formula; space group; functional; remark; result
BiLi2RbBr6; R-3; PET-OMat-S (machine-learned potential); -; "elastic stiffness c44 3.53 GPa; Γ-point frequency of the computational cell's topmost phonon branch 234.0 1/cm; Poisson's ratio (Hill) 0.289; polycrystalline longitudinal sound velocity 2.248 km/s; polycrystalline shear wave velocity 1.223 km/s; elastic Debye temperature θD 122.6 K"
Au2CaTe2; P-3m1; PET-MAD-S 1.6 (machine-learned potential); doubtful: it includes the strain energy of another functional's geometry; E_form -0.7 eV/atom